First-principles data

Q: What does LDA give for AlB3N4 [Pm] (+3.6% shear strain between [100] and [010])?
A: The hole effective mass (harmonic mean over directions) is 0.962 m₀.

Q: What does PBE give for monoclinic MnZnS₂ [No. 8]?
A: The Voigt–Reuss–Hill shear modulus is 23.83 GPa, the VRH Young's modulus is 63.40 GPa, the largest single-site spin moment (m_max) is 3.894 μB, the νH is 0.330, the vL (polycrystal) is 5.026 km s⁻¹ and the transverse elastic wave velocity in the polycrystal is 2.531 km s⁻¹.